With HSE06-D3(BJ), we obtain for the band of the Si-N stretch of NH bonded to Hf and Si (mixed with the motion of the slab's own bonds; one mode per cell) at the reacting site after the step N-H* + HfCl4 → N-HfCl3* + HCl on α-cristobalite SiO2(101) with 4.9 NH2 per nm² (1.6 nm² cell) (remark: one of several forms of this termination; the product may have lower forms) a mean length of the bonds involved in the stretch of 1.692 Å. Calculations on the band of the Si-H stretch of SiH3 bonded to Si (2 modes per cell) at the reacting site after the step Si2H6(g) → Si2H5* + H* (at two bonded surface atoms (bare Si and bare Si)) on otherwise H-covered Si(110) (1.3 nm² cell) with PBEsol (remark: the product may have lower forms) yield a mean length of the bonds involved in the stretch of 1.501 Å.